| Formula | Symmetry | Method | Calculated band gap [eV] | lab value |
|---|---|---|---|---|
| LaCuTe2 | No. 14 | HSE06 | 1.27 | - |
| disodium hexachloropalladate (Na2PdCl6) | No. 148 | HSE06+D3 | 2.63 | - |
| C14 HfAl2 | No. 194 | r2SCAN | 0.00 | - |
| CaBi2ThO6 | P-1 | r2SCAN | 2.74 | - |
| barium thorium oxide (BaThO3) | No. 62 | r2SCAN+rVV10 | 4.65 | - |
| TlAlO2 | No. 46 | HSE06 | 3.67 | - |
| Lu2CBr2 | No. 166 | HSE06 | 1.60 | - |
| CuSe3Br | No. 53 | r2SCAN+rVV10 | 1.08 | CuSe3Br (phase not stated): optical gap 2.0 eV (single crystal, 298 K, approximate value, spectral reflectance) |
| RbYZnTe3 | No. 62 | r2SCAN+rVV10 | 1.61 | - |
| cubic PMW | - | HSE06 | 3.49 | - |
| RuAl6 | No. 63 | r2SCAN | 0.00 | - |
| fcc scandium | - | PBE | 0.00 | Sc (P63/mmc): band gap 0 eV (a metal, no gap) |
| metaarsenious acid (HAsO2) | No. 35 | DD-r2SCANH with spin-orbit coupling | 6.47 | - |
| BaIr2Ge2 | No. 14 | r2SCAN+rVV10 | 0.00 | - |
| CaGeCl4 | P2/c | HSE06 | 4.18 | - |
| ThSe2 | Pnma | r2SCAN+rVV10 | 0.92 | - |